Simulation summary

HfGeTe (space group P4/nmm), (100) surface, 3.8 Å film by PBEsol -> near-Fermi-level density of states (DOS, window half-width ≈ 0.2 eV) 0.751 states/eV per atom
Hf3Ti4C2N5 (space group R3m), O substituting for N (site 2 of 5), 6.67% O by TM -> near-Fermi-level density of states (DOS, window half-width ≈ 0.4 eV) 0.325 states/eV per atom
InGaO2 (space group R-3m), (11-20) surface, 4.5 Å film by HSE06 -> electron affinity (EA) 4.2 eV
NiCu8Ga6 (space group R-3), (10-11) surface, 11.0 Å film by HSEsol -> work function Φ 4.6 eV
BiAu7Ba2 (space group P-4m2), Cd substitutional on Bi (CdBi), sublattice concentration 1/4 by SevenNet-0 (machine-learned potential) -> substitutional energy -0.2 eV
Co2CaSi2 (space group I4/mmm), (100) surface plane, 11.5 Å thick layer by MVS -> near-Fermi-level density of states (DOS, window half-width ≈ 0.2 eV) 0.558 states/eV per atom
Cs5Nb2S4Cl9 (space group Immm), Te substituting for Cl (site 2 of 3), 1 in 18 by HSE06 -> computed largest energy gap near the Fermi level 1.175 eV, computed energy gap between occupied and unoccupied states 1.132 eV, net spin magnetization integrated over the cell 1 μB, largest local spin magnetic moment μ_spin 0.380 μB
TiCdNa2O4 (space group I-4), (100) surface plane, 10.2 Å thick layer by r2SCAN+D3(BJ)-ATM -> computed E_g^dir 2.893 eV